Q: What does DD-RSH-CAM give for 3R-tungsten disulphide [R3m]?
A: The computed band gap is 1.78 eV.
In the lab, it shows an optical gap of 2.07 eV (3R).

Task: estimate the PET-OMAD-S (machine-learned potential) result for AlB2N3 [P3m1] (pressurized to 4.5 GPa).
Answer: volume 7.3 Å³ per atom

Q: What does r2SCAN+SOC give for Al5Ir4Rh [P4/m]?
A: The density of states within about 0.2 eV of the Fermi level is 0.249 states/eV per atom.

Task: estimate the hybrid DFT (HSE06) result for Al3BaZn [I4mm].
Answer: lowest optical phonon at the zone centre (negative if imaginary) 104.8 cm⁻¹